Calculated properties

Ca5Ga2As6 (Pbam), +1.2% biaxial strain in the (100) plane by PBE0 => calculated VBM–CBM gap 1.47 eV
Co$_{2}$P$_{2}$ReW (Pmn2$_{1}$) by PBE => calculated VBM–CBM gap 0.00 eV
Li2SbNbO6 (R-3), -2% uniaxial strain along [11-20] by HSE06@PBE => calculated VBM–CBM gap 4.75 eV
GeMg$_{3}$O$_{4}$ (Cm) by LDA => calculated VBM–CBM gap 1.99 eV
ordered Hf$_{0.25}$Zr$_{0.5}$Ti$_{0.25}$O$_{2}$ (Pm) by PBEsol => calculated VBM–CBM gap 3.05 eV
NbS$_{4}$W, two-dimensional crystal, uniaxially strained in-plane by -1%, normal to a shortest lattice vector by PBE => calculated VBM–CBM gap 0.00 eV
Ga$_{2}$InO$_{6}$Sc (P$\bar{3}$m1), (0001) in-plane biaxial strain of +1% by HSE06 => calculated VBM–CBM gap 3.70 eV
BaPbO$_{3}$ (barium metaplumbate) (Imma), (001) in-plane biaxial strain of +2.4%, no out-of-plane cell relaxation by HSE06@PBE (remark: doubtful: the step to a band edge, which was taken from another method's bands, may not hold here) => calculated VBM–CBM gap 0.33 eV
AlAuCl$_{4}$ (C2/m) by B3LYP => calculated VBM–CBM gap 2.92 eV
Cu$_{5}$W (P6$_{3}$22), at 3 GPa by r²SCAN => calculated VBM–CBM gap 0.00 eV
ordered Na$_{0.5}$Li$_{0.5}$Ta$_{0.5}$Nb$_{0.5}$O$_{3}$ (R3), (11$\bar{2}$0) in-plane biaxial strain of -1.5% by HSE06@PBE => calculated VBM–CBM gap 5.03 eV
beta-quartz germanium dioxide (P6$_{2}$22) by HSE06 => calculated VBM–CBM gap 4.91 eV [expt.: GeO2 (amorphous): optical gap = 5.63 eV]